First-principles data

crystal  symmetry  system  functional  result
TaRe  Cmmm, #65  +1% uniaxial strain along [010]  PET-OMat-S (machine-learned potential)  lowest ω_opt(Γ) (< 0 if imaginary) 134.9 1/cm
wurtzite mercury(II) telluride  -  -1.2% biaxial strain in the (11-20) plane  BLYP  lowest ω_opt(Γ) (< 0 if imaginary) 18.13 1/cm
MgAg2  Fd-3m, #227  on the lattice of MgCu2  vdW-DF  lowest ω_opt(Γ) (< 0 if imaginary) -98.08 1/cm
SnGeO4  P21/c  +0.8% biaxial strain in the (001) plane  PBEsol  lowest ω_opt(Γ) (< 0 if imaginary) 58.01 1/cm
CoCuNi  P3m1  -  EAM (force field)  lowest ω_opt(Γ) (< 0 if imaginary) 108.2 1/cm
TeP2  P63/mmc, #194  on the lattice of WP2  PBE  lowest ω_opt(Γ) (< 0 if imaginary) -125.0 1/cm
Mg2CdZn2S5  Imm2  -  PBEsol  lowest ω_opt(Γ) (< 0 if imaginary) 48.91 1/cm; ⟨ε∞⟩ 5.259; directionally averaged long-wavelength refractive index 2.293
MgZnGe2O6  R3  -  MACE-MPA-0 (machine-learned potential)  lowest ω_opt(Γ) (< 0 if imaginary) 144.0 1/cm
VCrP8  C2, #5  -  PET-OMat-S (machine-learned potential)  lowest ω_opt(Γ) (< 0 if imaginary) 143.8 1/cm
ScInAlN3  P3m1, #156  -  PET-MAD-S 1.6 (machine-learned potential)  lowest ω_opt(Γ) (< 0 if imaginary) 145.1 1/cm
ordered Hf0.5Ti0.5N  P-6m2, #187  -  PET-MAD-S 1.6 (machine-learned potential)  lowest ω_opt(Γ) (< 0 if imaginary) 197.6 1/cm
CdHgSTe  P3m1, #156  -  PW91  lowest ω_opt(Γ) (< 0 if imaginary) 21.83 1/cm